Computed values

At the DFT (PBE) level, ZrTiSi₄ (Amm2) (biaxial ε∥ = +0.5%, (001) plane) shows an average volume per atom of 16 Å³/atom.